Computed values

Formula  Space group  System  Functional  Remark  Result
O₂Sr  Immm, No. 71  (100) slab, t_film = 10.5 Å  HSE06 hybrid DFT  -  average distance from each atom to its closest neighbor 1.815 Å; slab thickness d between the centres of the outermost atoms 8.311 Å; minimum nearest-neighbour distance 1.466 Å
ordered Ga₀.₅Al₀.₅Te₀.₁₂₅Se₀.₈₇₅  P3m1, No. 156  Zn_Ga (site 2 of 4), sublattice concentration 1/16  r2SCAN+rVV10  doubtful: the moment doesn't fit the electron count, so bands are partly filled on this k-mesh  net μ_spin per cell 0.741 Bohr magnetons; highest spin moment of any atom 0.066 Bohr magnetons
B₃GaN₂P₂  Cm, No. 8  Zn_Ga (3-fold site), sublattice concentration 1/4  r2SCAN+D3(BJ)  -  ⟨dNN⟩ (dopant site, 3-fold coordination) 2.022 Å; relative variation of the volume per atom -0.009 %
LaYCo2  Amm2  -  PET-OMat-S (machine-learned potential)  -  volume per atom 21.5 Å^3/atom
HfSeTe  Pm, No. 6  P_Se (site 2 of 4), sublattice concentration 1/8  HSE06+D3(BJ)  -  DOS within ~0.4 eV of EF 0.161 states/eV per atom
PbCdSnS3  P3m1  (11-20) surface, 6.0 Å film  r2SCAN+rVV10  -  ionization potential (IP) 4.88 eV
Ga₆La₂Ni  Fm3̄m, No. 225  (110) slab, t_film = 9.4 Å  PET-OMat-S (machine-learned potential)  -  surface formation energy 0.91 J m-2
Al₂LaY  P4/mmm, No. 123  -  GGA-PBEsol  -  DOS within ~0.4 eV of EF 0.504 states/eV per atom
CoRhZr₂  Cmcm, No. 63  -  r2SCAN meta-GGA  -  Debye temperature from elastic constants 331.7 K
C11b PdTi₂  -  W_Ti, sublattice concentration 1/18  HSE06 hybrid DFT  -  DOS within ~0.4 eV of EF 0.499 states/eV per atom
ordered InTe₀.₂₅Se₀.₅S₀.₂₅  P2/m, No. 10  -  PET-MAD-S 1.6+D3(BJ) (machine-learned potential)  -  bulk modulus 28 GPa
MgRbSb  P4/nmm, No. 129  (100) slab, t_film = 21.8 Å  DFT-LDA  -  theoretical smallest direct gap 1.008 eV
Cd₆SSe₄Te  Cm, No. 8  S_Se⁰ (site 1 of 4), supercell size: 36 atoms, reference: pure elements  GGA-PBEsol  -  energy of formation -0.13 eV
B₂C₈HgN₈  P3̄m1, No. 164  Va_B⁰, 38-site supercell  DD-RSH-CAM  doubtful: the run may have ended in a false, metastable or unconverged electronic or spin state  theoretical E_LUMO − E_HOMO 4.709 eV
Au₄Pt  I4/m, No. 87  -  PET-MAD-S 1.6 (machine-learned potential)  -  E_form 0.02 eV atom⁻¹
Al₄AsCdSb₃Se  Pm, No. 6  -  HSE06 hybrid DFT  doubtful: it includes the strain energy of another functional's geometry  ΔE_mix vs. R3m CdAl₄As₄Se and R3m CdAl₄Sb₄Se 15.34 meV atom⁻¹
BiGeLiTe₃  P3m1, No. 156  -  DFT-LDA  -  conduction-band effective mass 0.23 mₑ
Hf3RuPd2  P4/mmm  -  HSE06 hybrid DFT  doubtful: it includes the strain energy of another functional's geometry  E_form -0.79 eV atom⁻¹
wurtzite-derived N₂SiZn  -  Ag_Zn, sublattice concentration 1/8  GGA-PBEsol  -  substitution energy E_sub 3.53 eV
ordered TaMoSe₃.₅Te₀.₅  Pm, No. 6  Va_Ta⁰ (next to 4 Se and 2 Te), 24-site supercell  HSE06+D3(BJ)  -  DOS within ~0.4 eV of EF 0.333 states/eV per atom
Al₄Ga₁₂P₄Sb₁₁Si  Imm2, No. 44  -  HSE06 hybrid DFT  -  theoretical widest band gap in the vicinity of the Fermi level 0.620 eV; theoretical E_LUMO − E_HOMO 0.000 eV
Ga₂S₂Te  I4₁md, No. 109  -  HSE12s  -  theoretical widest band gap in the vicinity of the Fermi level 3.039 eV; theoretical E_LUMO − E_HOMO 3.039 eV
Pb₇S₃Se₃Te  P1, No. 1  Te_Se⁰ (site 3 of 3), 28-site supercell  r2SCAN+rVV10  -  theoretical widest band gap in the vicinity of the Fermi level 0.657 eV; theoretical E_LUMO − E_HOMO 0.657 eV
ordered Ta₀.₅Nb₀.₅N  P3̄m1, No. 164  Va_N⁰, supercell size: 36 atoms, reference: pure elements  r2SCAN meta-GGA  -  energy of formation 3.93 eV
AgCaLaTe₃  P2₁/m, No. 11  (010) slab, t_film = 6.5 Å  HSE06 hybrid DFT  -  theoretical bandgap 1.32 eV
Au₄Cu₂Zn₃  -  (001)-oriented slab, around 12 Å in thickness, indices relative to the ordered structure's axes, outermost Au exchanged for Cd  HSE06 hybrid DFT  -  electron work function 4.06 eV
AlPdPt₂  P4/mmm, No. 123  -  GGA-PBEsol  -  bulk modulus 233 GPa
Hf3RhCo2  Cmmm  (100) surface, 9.0 Å film  r2SCAN meta-GGA  -  electron work function 3.97 eV
ScGaAl2N4  Cmmm  Ge substituting for Ga, 1 in 4  HSE06 hybrid DFT  -  theoretical widest band gap in the vicinity of the Fermi level 2.929 eV; theoretical E_LUMO − E_HOMO 0.000 eV
Mg₃MnSc₅Si₆  C2/m, No. 12  pair in the far arrangement  r2SCAN meta-GGA  -  DOS within ~0.4 eV of EF 0.384 states/eV per atom; spin polarisation near the Fermi level 8.16 %; net μ_spin per cell 7.641 Bohr magnetons; highest spin moment of any atom 4.052 Bohr magnetons; pair association energy (negative favors association) -0.194 eV
MgPb₃S₄  R3̄m, No. 166  (101̄0) slab, t_film = 5.8 Å  r2SCAN meta-GGA  -  ionization potential (IP) 4.86 eV
PdPt₅S₁₂  C2/m, No. 12  -  HSE06+D3(BJ)  -  theoretical bandgap 1.26 eV